Compound & Symmetry & Case & Theory & Remark & Result \\
\hline
hexagonal GaN & - & beryllium–iron defect pair (Be(Ga)–Fe(Ga)), charge 0, spin 3, about C1 symmetry, nucleus: Ga with 4 N at 1.93 to 1.95 Å, 4.5 Å from the atom with the most spin & HSE06 & a state with opposed spins is lower; not HSE06's ground state & ⁶⁹Ga quadrupole coupling constant 14.2 MHz; η 0.21; Voronoi spin population of the atom -0.005 electrons; s-projected spin magnetization within the atom's PAW sphere -0.005 electrons; l = 1 component of the spin population in the atom's PAW sphere -0.011 electrons; atomic d spin population ρd (PAW sphere) 0.009 electrons \\
beta-Ga2O3 & C2/m & Zn on Ga's site next to Zr on Ga's site, charge +1, spin 1/2, on the Ga site with 4 O at a mean 1.84 Å and the Ga site with 6 O at a mean 2.00 Å, about C1 symmetry, nucleus: Ga with 4 O at 1.83 to 1.87 Å, 3.19 Å from the atom with the most spin & r²SCAN on HSE06 geometries & - & ⁶⁹Ga quadrupole coupling constant 19.0 MHz; Voronoi spin population of the atom -0.003 electrons \\